Computed values

crystal  case  theory  remark  result
a 2-atom Pd cluster on bare GaN(10-10)  lowest form found, unreacted with the surface  r2SCAN+rVV10  this method missed its lab check  energy released per atom when isolated adatoms aggregate into the cluster (positive if exothermic) 0.19 eV; E_detach (one atom to an isolated adatom) 0.37 eV; E_b = (E_slab + n E_atom − E_cluster/slab)/n 3.14 eV
3-atom cobalt cluster on the (111) surface of iridium  lowest form found, unreacted with the surface  RPBE  the same calculation in r2SCAN+rVV10 missed its lab check  energy released per atom when isolated adatoms aggregate into the cluster (positive if exothermic) 0.31 eV; E_detach (one atom to an isolated adatom) 0.73 eV; energy per atom relative to the bulk metal 0.61 eV; E_b = (E_slab + n E_atom − E_cluster/slab)/n 3.74 eV
Cu_6/hydroxylated α-Al2O3(0001) with 15.3 μ-OH per nm²  lowest form found, unreacted with the surface  GGA-PBEsol  the same calculation in r2SCAN+rVV10 missed its lab check  energy released per atom when isolated adatoms aggregate into the cluster (positive if exothermic) 1.58 eV; E_detach (one atom to an isolated adatom) 2.55 eV; energy per atom relative to the bulk metal 1.56 eV; E_b = (E_slab + n E_atom − E_cluster/slab)/n 2.52 eV; ΔE of fission into supported clusters of size 4 and 2 2.24 eV; ΔE of fission into supported clusters of size 3 and 3 3.27 eV
a 4-atom Ir cluster on α-cristobalite SiO2(101) with 4.9 single silanols per nm²  lowest form found, unreacted with the surface  GGA-PBEsol  the same calculation in r2SCAN+rVV10 missed its lab check; may include a change of the surface itself; rests on an intact structure that is metastable against reacting with the surface  energy released per atom when isolated adatoms aggregate into the cluster (positive if exothermic) 2.52 eV; E_detach (one atom to an isolated adatom) 4.14 eV
a 2-atom Cu cluster on bare hexagonal La2O3(0001)  lowest form found, unreacted with the surface  r2SCAN+rVV10  this method missed its lab check  energy released per atom when isolated adatoms aggregate into the cluster (positive if exothermic) 0.84 eV; E_detach (one atom to an isolated adatom) 1.69 eV; energy per atom relative to the bulk metal 1.89 eV; E_b = (E_slab + n E_atom − E_cluster/slab)/n 2.24 eV
a 2-atom Cu cluster on Si(111), with one CH3 on each top Si atom  lowest form found, unreacted with the surface  HSE06+D3(BJ)//r2SCAN+rVV10  the same calculation in r2SCAN+rVV10 missed its lab check; an atom lies within the surface; may include a change of the surface itself; includes the cost of raising sunken adatoms to the surface  energy released per atom when isolated adatoms aggregate into the cluster (positive if exothermic) -0.56 eV; E_detach (one atom to an isolated adatom) -1.12 eV
2-atom W cluster on a free-standing MoS2 monolayer with 1/16 of the top-layer S atoms removed  lowest form found, unreacted with the surface  r2SCAN+rVV10  this method missed its lab check; each separated part has a vacancy of its own; rests on an intact structure that is metastable against reacting with the surface; the flat form isn't level  energy released per atom when isolated adatoms aggregate into the cluster (positive if exothermic) 0.19 eV; E_detach (one atom to an isolated adatom) 0.38 eV
Ni_5 cluster on 1L-MoSe2  lowest form found, unreacted with the surface  r2SCAN+rVV10  this method missed its lab check; rests on an intact structure that is metastable against reacting with the surface  energy released per atom when isolated adatoms aggregate into the cluster (positive if exothermic) 0.11 eV; E_detach (one atom to an isolated adatom) 0.18 eV; energy per atom relative to the bulk metal 1.90 eV; E_b = (E_slab + n E_atom − E_cluster/slab)/n 2.95 eV; ΔE of fission into supported clusters of size 3 and 2 0.54 eV
Ag_5 cluster on the clean TiC(100) surface  lowest form found, unreacted with the surface  GGA-PBEsol  the same calculation in r2SCAN+rVV10 missed its lab check  energy released per atom when isolated adatoms aggregate into the cluster (positive if exothermic) 0.61 eV; E_detach (one atom to an isolated adatom) 0.84 eV; energy per atom relative to the bulk metal 0.67 eV; E_b = (E_slab + n E_atom − E_cluster/slab)/n 2.42 eV; ΔE of fission into supported clusters of size 3 and 2 1.08 eV
a 2-atom Ru cluster on β-Si3N4(10-10) with 4.5 NH2 and 4.5 NH per nm²  lowest form found, unreacted with the surface  HSE06+D3(BJ)//r2SCAN+rVV10  the same calculation in r2SCAN+rVV10 missed its lab check; may include a change of the surface itself; rests on an intact structure that is metastable against reacting with the surface  energy released per atom when isolated adatoms aggregate into the cluster (positive if exothermic) 0.89 eV; E_detach (one atom to an isolated adatom) 1.78 eV
gold cluster (n = 5) on a bare TiN(111) substrate with an titanium-terminated surface  lowest form found, unreacted with the surface  GGA-PBEsol  the same calculation in r2SCAN+rVV10 missed its lab check; includes a change of the slab's own moment; the program warned about an electronic state; the slab's magnetism may be an artefact  energy released per atom when isolated adatoms aggregate into the cluster (positive if exothermic) 0.09 eV; E_detach (one atom to an isolated adatom) 0.12 eV
Co_2/Si0.5Ge0.5(100)-(2×1) with each surface dimer atom capped by one H  lowest form found, including any reaction with the surface  rev-vdW-DF2  the same calculation in r2SCAN+rVV10 missed its lab check; an atom lies within the surface; includes the cost of raising sunken adatoms to the surface; it reacts with the surface, and a lower structure may well be missing  energy released per atom when isolated adatoms aggregate into the cluster (positive if exothermic) 0.39 eV
a 3-atom W cluster on Ag(111)  lowest form found, unreacted with the surface  GGA-PBEsol  the same calculation in r2SCAN+rVV10 missed its lab check; rests on an intact structure that is metastable against reacting with the surface  energy released per atom when isolated adatoms aggregate into the cluster (positive if exothermic) 2.95 eV; E_detach (one atom to an isolated adatom) 4.61 eV; energy per atom relative to the bulk metal 3.45 eV; E_b = (E_slab + n E_atom − E_cluster/slab)/n 5.70 eV
Ir_2 cluster on the clean AlN(10-10) surface  lowest form found, unreacted with the surface  rev-vdW-DF2  the same calculation in r2SCAN+rVV10 missed its lab check  energy released per atom when isolated adatoms aggregate into the cluster (positive if exothermic) 1.05 eV; E_detach (one atom to an isolated adatom) 2.11 eV; energy per atom relative to the bulk metal 2.61 eV; E_b = (E_slab + n E_atom − E_cluster/slab)/n 5.10 eV
a 5-atom Ag cluster on bare WC(0001), ending in W  lowest form found, unreacted with the surface  RPBE  the same calculation in r2SCAN+rVV10 missed its lab check  energy released per atom when isolated adatoms aggregate into the cluster (positive if exothermic) -0.01 eV; energy per atom relative to the bulk metal -0.15 eV; E_b = (E_slab + n E_atom − E_cluster/slab)/n 2.17 eV; ΔE of fission into supported clusters of size 3 and 2 0.18 eV
a 2-atom Rh cluster on bare rutile TiO2(110)  lowest form found, unreacted with the surface  HSE06+D3(BJ)//r2SCAN+rVV10  the same calculation in r2SCAN+rVV10 missed its lab check; depends on the slab's thickness  energy released per atom when isolated adatoms aggregate into the cluster (positive if exothermic) 0.51 eV; E_detach (one atom to an isolated adatom) 1.03 eV; E_b = (E_slab + n E_atom − E_cluster/slab)/n 2.86 eV
a 4-atom Zn cluster on Ru(0001)  lowest form found, unreacted with the surface  r2SCAN+rVV10  this method missed its lab check; a larger cell may hold a lower, longer shape; the program warned about an electronic state  energy released per atom when isolated adatoms aggregate into the cluster (positive if exothermic) 0.07 eV; E_detach (one atom to an isolated adatom) 0.10 eV
Pd_6 supported on single-layer h-BN  lowest form found, unreacted with the surface  HSE06+D3(BJ)//r2SCAN+rVV10  the same calculation in r2SCAN+rVV10 missed its lab check  energy released per atom when isolated adatoms aggregate into the cluster (positive if exothermic) 0.89 eV; E_b = (E_slab + n E_atom − E_cluster/slab)/n 1.86 eV; ΔE of fission into supported clusters of size 4 and 2 1.92 eV
Ti_2 cluster on the clean MgO(100) surface  lowest form found, unreacted with the surface  HSE06+D3(BJ)//r2SCAN+rVV10  the same calculation in r2SCAN+rVV10 missed its lab check  energy released per atom when isolated adatoms aggregate into the cluster (positive if exothermic) 0.30 eV; E_detach (one atom to an isolated adatom) 0.61 eV; E_b = (E_slab + n E_atom − E_cluster/slab)/n 2.08 eV
a 2-atom Re cluster on monolayer WSe2  lowest form found, unreacted with the surface  GGA-PBEsol  the same calculation in r2SCAN+rVV10 missed its lab check; rests on an intact structure that is metastable against reacting with the surface  energy released per atom when isolated adatoms aggregate into the cluster (positive if exothermic) 1.93 eV; E_detach (one atom to an isolated adatom) 3.86 eV; energy per atom relative to the bulk metal 5.34 eV; E_b = (E_slab + n E_atom − E_cluster/slab)/n 3.44 eV
a 5-atom Ag cluster on bare Ge(100), with buckled dimers (p(2×2))  lowest form found, unreacted with the surface  GGA-PBEsol  the same calculation in r2SCAN+rVV10 missed its lab check; may include a change of the surface itself  energy released per atom when isolated adatoms aggregate into the cluster (positive if exothermic) 0.52 eV
a 5-atom Au cluster on graphene  lowest form found, unreacted with the surface  GGA-PBEsol  the same calculation in r2SCAN+rVV10 missed its lab check; a larger cell may hold a lower, longer shape  energy released per atom when isolated adatoms aggregate into the cluster (positive if exothermic) 1.71 eV; E_detach (one atom to an isolated adatom) 2.11 eV; energy per atom relative to the bulk metal 1.62 eV; E_b = (E_slab + n E_atom − E_cluster/slab)/n 2.12 eV; ΔE of fission into supported clusters of size 3 and 2 1.89 eV
a 3-atom Ir cluster on monolayer WS2  lowest form found, unreacted with the surface  rev-vdW-DF2  the same calculation in r2SCAN+rVV10 missed its lab check  energy released per atom when isolated adatoms aggregate into the cluster (positive if exothermic) 1.15 eV; energy per atom relative to the bulk metal 3.48 eV; E_b = (E_slab + n E_atom − E_cluster/slab)/n 4.23 eV
Au_4 cluster on the clean TaC(100) surface  lowest form found, unreacted with the surface  RPBE  the same calculation in r2SCAN+rVV10 missed its lab check; a larger cell may hold a lower, longer shape  energy released per atom when isolated adatoms aggregate into the cluster (positive if exothermic) 0.16 eV; E_detach (one atom to an isolated adatom) 0.52 eV; energy per atom relative to the bulk metal 0.23 eV; E_b = (E_slab + n E_atom − E_cluster/slab)/n 2.23 eV; ΔE of fission into supported clusters of size 2 and 2 0.48 eV